{"compound": "unpassivated, adsorbate-free p(2x2) Ge(100) with asymmetric surface dimers", "system": "reaction SiH3Me → SiH2Me* + H* (SiH3Me = methylsilane), 1.28 nm² surface unit cell", "method": "rev-vdW-DF2//r²SCAN+rVV10", "remark": "r2SCAN+rVV10 missed its lab check on barriers; a lower path may exist", "transition-state energy relative to the adsorbed state [eV]": 0.71, "transition-state energy relative to the separated reactants [eV]": 0.30}
{"compound": "α-cristobalite SiO2(101) with 4.9 F per nm²", "system": "etch step (*O)SiF3 + HF(g) + H2O(g) → *OH + H2O(g) + SiF4(g) (HF breaking the last Si-O back bond, with H2O as the proton's relay; once the site has reacted with 2 HF), 1.63 nm² cell", "method": "HSE06-D3(BJ)//r²SCAN+rVV10", "remark": "r2SCAN+rVV10 missed its lab check on barriers; a higher saddle may lie on the way; the saddle covers only a later part of the step", "ΔE‡ relative to the adsorbed reactants [eV]": 0.80, "transition-state energy relative to the separated reactants [eV]": -0.22, "overall barrier height (greatest energy of any state above any preceding one, desorption steps included) [eV]": 0.92}
{"compound": "MgCl2(10-14) surface", "system": "ligand transfer Cl* + HCOOH → HCOO* + HCl, which hands HCOO to a top Mg atom (originally bonded to 5 Cl), surface unit cell of 1.56 nm²", "method": "ωB97M-V//r²SCAN+rVV10", "remark": "r2SCAN+rVV10 missed its lab check on barriers; a lower path may exist", "intrinsic barrier from the adsorbed state [eV]": 0.75, "transition-state energy relative to the separated reactants [eV]": -0.31, "reverse barrier from the adsorbed products [eV]": 0.08, "overall barrier height with desorption, max(Ej − Ei) for state j after state i [eV]": 1.07}
{"compound": "bridged organosilica glass (SiCOH) with 25% CH2 and 75% O bridges (simulated as Si32C16O48H32)", "system": "reaction Si-C + H2 → Si-H + H-C of one molecule with one Si-C bond, via the lowest-energy TS located among the bonds studied", "method": "PBE0-D3(BJ) on r²SCAN+rVV10 geometries", "remark": "barely checked against measurements; the glass is a bond-switching model; probably about 0.2 eV too low, to judge by coupled cluster on molecules", "barrier to reaction from the molecule's energetically most favourable state beside the bond [eV]": 2.60}
{"compound": "Si0.5Ge0.5(100)(2×1) with one Cl per dimer atom", "system": "etch step (*Si)GeCl3 + *Si-Cl → *Si-*Si + GeCl4(g), where the two that stay were already bonded before the step (GeCl4 leaving, with a neighbour's Cl; once the site has reacted with 2 Cl2), initial bond lengths at one Ge site: Ge–Cl 2.17, 2.17, 2.17 Å, Ge–Si 2.52 Å, cell area 1.22 nm²", "method": "RPBE//r²SCAN+rVV10", "remark": "r2SCAN+rVV10 missed its lab check on barriers; a lower path may exist; includes the strain of a crowded layer; one random arrangement of the alloy", "activation energy [eV]": -1.16, "reverse barrier from the adsorbed products [eV]": 0.45, "overall barrier height with desorption, max(Ej − Ei) for state j after state i [eV]": 0.00}
{"compound": "amorphous Al2O3 with 7.2 OH per nm²", "system": "reaction C5H10F3OSi* + H* → C5H11F3OSi at a full inhibitor layer of (dimethylamino)dimethyl(3,3,3-trifluoropropyl)silane (bound by SiMe2(C2H4CF3)(NMe2) + H* → SiC5H10F3* + C2H7N; 1.8 per nm²), 1.11 nm² cell", "method": "HSE06-D3(BJ)//r²SCAN+rVV10", "remark": "r2SCAN+rVV10 missed its lab check on layers' densities and losses; one patch of a glass that a learned potential made; the slab has a lower form", "activation barrier [eV]": 1.31, "heat of reaction at the DFT energy level (ΔE), to adsorbed products [eV]": 1.26, "ΔE_rxn (separated products) [eV]": 2.50, "desorption energy of the gaseous by-product [eV]": 1.24}
{"compound": "H-covered Si(001)-2×1 with one Sb atom in place of the first atom's dimer partner", "system": "reaction H* + H* → H2(g) (recombinative desorption) at neighbouring atoms of two dimers in one row (Si-H and Si-H), hydrogen-free antimony atom, 2.36 nm² lateral cell", "method": "r²SCAN+rVV10", "remark": "this method missed its lab check on barriers", "activation energy [eV]": 2.35, "reverse barrier from the adsorbed products [eV]": 0.07, "overall kinetic barrier for reaction and desorption (largest cumulative climb between any state and a later one) [eV]": 2.35}
{"compound": "Y2Si2O7 in the amorphous state", "system": "reaction Y-O + H2O → Y-OH + H-O of one molecule with one Y-O bond, one typical reaction site, bond length 2.31 Å, first shell of the attacked Y: 7 O, of the leaving O: 1 Si and 2 Y at 87° and 127° to the bond", "method": "r²SCAN+rVV10", "remark": "barely checked against measurements; a learned potential made the glass; other bonds change too; probably about 0.2 eV too low, to judge by coupled cluster on molecules; the search is unsure in glasses with a metal; the highest of 2 saddles; the H passes by way of another atom; includes the molecule's move from another atom, where it may react more easily; the attacked bond doesn't fully break", "barrier to reaction from the molecule's energetically most favourable state beside the bond [eV]": 0.75}